Computed values

[PBEsol+SOC] MoFe7 (P-6m2, hexagonal): calculated band gap = 0.00 eV
[DFT (PBEsol)] Mn2IrIn (F-43m, cubic): density = 11.71 g/cm³, mean distance to the nearest neighbour = 2.678 Å, lattice constant a = 6.184 Å, mean distance from the Ir site to its 8 nearest neighbours = 2.678 Å
[MS1] Cr6AlP (Pm-3): volume = 11.2 Å³/atom
[DFT (LDA)] PbSiGe2 (Pmm2, orthorhombic), using the SnSiGe2 cell parameters: density of states within about 0.2 eV of the Fermi level = 0.097 states/eV per atom